DFT results

r2SCAN+U gives MnCrF4 [P21/c] an electron eff. mass (18° off the (100) normal) of 0.73 m₀, an electron m* (∥ b) of 0.97 m₀ and an effective electron mass at 18° to the c direction of 1.1 m₀.
r²SCAN predicts that YHfSi [P4/nmm, #129] has a distance between the nearest hafnium and silicon atoms of 2.85 angstrom and a distance between the nearest yttrium and silicon atoms of 3.04 angstrom.